DFT results

K2NiF4-type rubidium tetrafluorozincate in I4/mmm by SG4 => mean electron effective mass 0.50 electron masses
Ge2N2O in Cmc21, [100], [010] shear strain component = +3.38% by LDA => mean electron effective mass 0.32 electron masses
KBaAgHfS4 in P-42c by r2SCAN => mean electron effective mass 1.06 electron masses
SnHg3S4 in P-43m, +2% biaxial strain in the (001) plane, other dimensions held by r2SCAN => mean electron effective mass 0.32 electron masses
indium gallium aluminum nitride (InGa3Al4N8) in P3m1, at 3 gigapascals by PBEsol => mean electron effective mass 0.30 electron masses
SrCu2O2 in I41/amd, +2% biaxial strain in the (001) plane, other dimensions held by PBEsol (remark: doubtful: the result may have an error that comes from the set-up or the analysis) => mean electron effective mass 0.61 electron masses
CsInMo2O8 in P-3m1, -2.4% uniaxial strain along [11-20] by r2SCAN (remark: doubtful) => mean electron effective mass 2.23 electron masses
lead cadmium telluride (Pb3CdTe4) in R-3m, +2.4% isotropic strain within the (0001) plane by PBEsol => mean electron effective mass 0.13 electron masses
K3BrI2 in Imm2 by PBEsol => mean electron effective mass 0.46 electron masses
KAgO2 in C2/m by PBEsol => mean electron effective mass 0.82 electron masses
CaLiSeF in P4/nmm by r²SCAN-L => mean electron effective mass 0.47 electron masses
carbon dioxide phase III, at 0.5 gigapascals by EV93 => mean electron effective mass 0.74 electron masses